Simulation summary

A (110) film of MgTiCuIn (about 11 Å thick, with Ga for the outermost In) was studied in PBEsol, where its vacuum work function equals 3.98 eV.
A neutral oxygen-site vacancy (V_O) (next to 2 Ti) in Sr3Ti2SnO9 (No. 164) (30-atom cell) was studied in r2SCAN, where its net magnetic moment of the simulation cell (spin only) equals 1.92 Bohr magnetons and its largest on-site spin moment equals 0.262 Bohr magnetons.